First-principles data

crystal & symmetry & method & result \\
\hline
TiIn & Pmma, #51 & r2SCAN meta-GGA & electron-phonon coupling parameter 0.411; electronic mean free path at T = 300 K 3.782 nm \\
RhPt$_2$Zn & P4/mmm, #123 & r2SCAN meta-GGA & D(E) averaged from about 0.2 eV below to about 0.2 eV above E$_F$ 0.732 states/eV per atom; ⟨v$_F$⟩ 4.613 10⁵ m/s; direction-averaged Drude plasma frequency 6.483 eV; unscreened plasma energy in the basal plane 6.665 eV; bare c-axis plasma frequency ω$_p$,c 6.103 eV; direction-averaged resistivity scaling figure of merit (ρ$_{0λ}$) 7.430 10⁻¹⁶ Ω m² \\